With PET-MAD-S 1.6 (machine-learned potential), we obtain for BeZnS2 [P3m1] (-1.5% biaxial strain in the (0001) plane) a strain energy E$_s$ of 4.469 meV atom⁻¹ and an average of the two in-plane principal stresses (tension taken as positive) of -2.879 GPa.

With PET-MAD-S 1.6 (machine-learned potential), we obtain for MgMoN$_2$ [P6$_3$/mmc] (+1% biaxial strain in the (0001) plane) a strain energy E$_s$ of 3.780 meV atom⁻¹ and an average of the two in-plane principal stresses (tension taken as positive) of 6.208 GPa.

With r2SCAN, we obtain for B3 aluminium antimonide (+1.5% biaxial strain in the (001) plane) a strain energy E$_s$ of 3.552 meV atom⁻¹ and an average of the two in-plane principal stresses (tension taken as positive) of 1.266 GPa.

With PET-OMat-S (machine-learned potential), we obtain for AuCu3-type YIn$_3$ [Pm$\bar{3}$m] (-4.5% biaxial strain in the (001) plane, other dimensions held) a strain energy E$_s$ of 40.07 meV atom⁻¹ and an average of the two in-plane principal stresses (tension taken as positive) of -6.431 GPa.

Calculations on ordered Sc$_{0.5}$Ga$_{0.5}$N [R$\bar{3}$m] (+2% biaxial strain in the (0001) plane) with PET-OMAD-S (machine-learned potential) yield a strain energy E$_s$ of 12.24 meV atom⁻¹ and an average of the two in-plane principal stresses (tension taken as positive) of 9.119 GPa.

Calculations on zinc blende beryllium monosulfide (-1.5% uniaxial strain along [111]) with PET-OMAD-S (machine-learned potential) yield a strain energy E$_s$ of 1.927 meV atom⁻¹ and a uniaxial stress (+ tensile, − compressive) of -2.865 GPa.

With PBEsol, we obtain for wurtzite carborundum (-2.25% biaxial strain in the (10-10) plane) a strain energy E$_s$ of 18.89 meV atom⁻¹ and an average of the two in-plane principal stresses (tension taken as positive) of -13.34 GPa.

Calculations on Zn2SeTe [P-4m2] (+2% uniaxial strain along [001]) with Stillinger-Weber (force field) yield a strain energy E$_s$ of 2.017 meV atom⁻¹ and a uniaxial stress (+ tensile, − compressive) of 1.268 GPa.